We ran r2SCAN on the Σ3 (441)/(225)[1-10] asymmetric tilt grain boundary in fcc Ir (remark: not checked against measurements) and found that its separation work is 5.20 J/m2.

When Al_2/θ-TaN(0001):NH (1 ML, on the next N sites) (unreacted with the surface) is calculated with RPBE (remark: the same calculation in r2SCAN+rVV10 missed its lab check; an idealized termination), the energy of the heaped or upright form less the flat-lying form is 0.67 eV.

We ran r2SCAN+rVV10 on the reaction Si-O + HF → Si-F + H-O of one molecule with one Si-O bond in amorphous carbon-doped silicon oxide (SiCOH) with a methyl/Si molar ratio of unity (represented by Si22C22O33H66) (at the bond with the lowest transition state found) (remark: barely checked against measurements; the glass is a bond-switching model; probably about 0.2 eV too low, to judge by coupled cluster on molecules; a higher saddle may lie on the way) and found that its activation energy relative to the molecule's lowest-energy state next to the bond is 1.11 eV.

We ran r2SCAN+rVV10 with HSE06 band edges on a Ta_{i} center in 2H-WSe2 (with the pure elements as reservoirs) (remark: a lower state may be missing; not checked against measurements) and found that its energy of defect formation with the Fermi level at the gap centre is 4.89 eV and its favored charge state for the Fermi level at the gap center is 2 e.

When substitutional Pt on one Si site 4.4 Å below the Si-terminated (112) surface of tetragonal WSi2 is calculated with RPBE on rescaled rev-vdW-DF2 geometries (remark: the same calculation in rev-vdW-DF2 missed its lab check on pure metals), the Pt_Si defect formation energy with chemical potentials from solid Pt and solid Si is 1.85 eV.

We ran r2SCAN-D4//ωB97X-D3(BJ) on the gas-phase dissociative electron attachment e⁻ + allyl → C2H3 + CH2⁻ (parent molecule: allyl radical) (remark: not checked against measurements) and found that its thermochemical threshold at 0 K is 4.62 eV.

When the reaction Si(CH3)(OH)* → CH3* + SiOH* on Ru(0001) is calculated with rev-vdW-DF2 (remark: not checked against measurements), the ΔE_rxn (species adsorbed separately) is -0.30 eV.

We ran HISS on F occupying the oxygen site in a-In2O3 (at an O site originally bonded to In at 2.05 Å, In at 2.11 Å, In at 2.20 Å, In at 2.23 Å, Fermi level at the conduction band minimum, against ½F2 and ½O2) (remark: a learned potential made the glass; not checked against measurements; one site in one model; the ion has left its site, so it's more like an interstitial near a neutral vacancy) and found that its charged-state formation energy (q = -1) is 0.63 eV.

We ran r2SCAN+rVV10 on a free-standing rutile (P42/mnm) TiO2(001) slab with 3 cation layers (bare, held to its symmetry) (remark: not checked against measurements; keeps its phase only while its symmetry is held; the k-mesh can miss a band edge) and found that its χ (bulk CBM, two-surface average) is 3.61 eV.

We ran r2SCAN molecular dynamics on a recoiling Al atom in Al2O3 (corundum structure, bonded to 6 O, 190-atom cell at 0 K, kicked about 3° off the line of one of its bonds, towards that neighbour, 3° from pointing at a bonded neighbour, 115° from the c axis, on a line that passes 0.1 Å from the O atom 1.9 Å ahead) and found that its maximum kinetic energy of any atom other than the PKA at a recoil energy of 39.1 eV is 25.6 eV and its maximum kinetic energy of any atom other than the PKA at a recoil energy of 42.8 eV is 28.4 eV.

When the gas-phase reaction Al(dmap)I2 → Al(dmap)I + I (dmap: 1-dimethylamino-2-propoxide) is calculated with a collision-limit estimate on ωB97M-V//PBE0-D3(BJ) with Lindemann falloff (remark: not checked against measurements), the log10(k_max / s⁻¹) at 300 °C in 100 Pa N2, with k_max an upper bound on the rate constant is -16.4.

We ran transition-state theory on r2SCAN+rVV10 on the reaction O-[C4H12NSi]* + WF6 → O-WF5* + [C4H12NSi]F at a full inhibitor layer of bis(dimethylamino)dimethylsilane (bound by SiMe2(NMe2)2 + H* → SiC4H12N* + C2H7N; 2.1 per nm²), less one molecule per cell, on amorphous SiO2 with 4.1 OH/nm² (1.45 nm² cell, gas at 10 Pa) (remark: not checked against measurements; one patch of a glass that a learned potential made; the reference layer relaxed to a lower form; the slab has a lower form; with estimated vibrations) and found that its log₁₀ of the net reaction rate per surface site (s⁻¹) at 250 °C, side reactions ignored is -15.8, its log₁₀ of the net reaction rate per surface site (s⁻¹) at 400 °C, side reactions ignored is -12.4 and its log₁₀ of the net reaction rate per surface site (s⁻¹) at 550 °C, side reactions ignored is -10.2.

We ran optB88-vdW//rev-vdW-DF2 on the formation of SiH3SiH2* and HBr* from Si2H6* and Br* on the Si-terminated (021) surface of C49-TiSi2 (lattice constants a < c < b) (remark: not checked against measurements) and found that its ΔE_rxn (species adsorbed separately) is 0.69 eV.

We ran HSE06 on r2SCAN geometries on an O atom (of a hydroxyl; neighbours In at 2.11 Å (which has 5 O), In at 2.25 Å (5 O), In at 2.31 Å (6 O); H at 0.989 Å; 0.99 Å from the defect) at interstitial H (charge +1; as a hydroxyl; nearest metals In at 2.5 Å, In at 2.6 Å, Ga at 2.6 Å, In at 2.6 Å and In at 2.7 Å) in amorphous In-Ga-O with In:Ga = 2:1 (remark: such values missed their lab check; a learned potential made the glass) and found that its C_Q(¹⁷O) is -4.31 MHz and its electric-field-gradient (EFG) asymmetry η is 0.56.

When Mg-Ta co-doped wurtzite AlN with 25% Mg and 12.5% Ta on the cation sites ((0001) film at -1% biaxial strain, one quasi-random Al30Mg12Ta6N48 cell) is calculated with r2SCAN+rVV10 (remark: this method missed its lab check), the εxx^∞ (x ⊥ c) is 4.74 and the ε∞,∥ is 5.09.

When interstitial C at the asymmetric 61.9° grain boundary (1 -5 5)/(-7 -1 1) (Σ17) in bcc Mo (site ranked 14 of 64 from the most stable by a learned potential, 0.71 solute atoms per nm²) is calculated with RPBE (remark: not checked against measurements), the energy change on moving the solute from its most stable site in bulk Mo to this site (negative if bound) is -1.47 eV.